DFT results

r2SCAN on r2SCAN+rVV10 geometries run on a free-standing (100) film of 6 cation layers cut from monoclinic (P21/c) Hf0.5Zr0.5O2, Hf and Zr in alternate planes, at -3% biaxial strain, bare (remark: not checked against measurements) finished: surface formation energy (mean of both faces, relative to the equally strained crystal) = 1.9 J/m2, energy relative to the unstrained bulk monoclinic (P21/c) phase = 608.0 meV per cation, ΔE_bulk of the parent crystal at the same strain vs. the strain-free m-phase (P21/c) = 89.8 meV per cation, vacuum-level difference ΔE_vac between the two sides (absolute value) = 0.00 eV
LDA on r2SCAN+rVV10 geometries run on vacuum-separated ZrO2 (101) slab containing 5 cation planes and constructed from the tetragonal structure (space group P42/nmc), planes indexed using lattice constants 3.6, 3.6, 5.2 Å, after adsorption of 1 NH3 on each face of the 45 Å² cell (remark: not checked against measurements) finished: surface formation energy (mean of both faces, relative to the crystal and free NH3 at 0 K) = 0.9 J/m2, E − E_ref (ref.: bulk monoclinic P21/c with isolated NH3 at 0 K) = 302.4 meV per cation, polymorph energy of the bulk from which the slab was cut, measured from the monoclinic (P21/c) bulk = 54.7 meV per cation, adsorption energy per NH3 relative to the bare film (negative if favorable) = -1.527 eV
one-shot HSE06 on r2SCAN+rVV10 orbitals and geometries run on M-phase (P21/c) HfO2 (110) film with 8 layers of metal ions and vacuum on both sides, NH3 coverage of 1 per 38 Å² on each side (remark: not checked against measurements) finished: surface formation energy (mean of both faces, relative to the crystal and free NH3 at 0 K) = 0.9 J/m2, E − E_ref (ref.: bulk monoclinic P21/c with isolated NH3 at 0 K) = 279.0 meV per cation, adsorption energy per NH3 relative to the bare film (negative if favorable) = -1.351 eV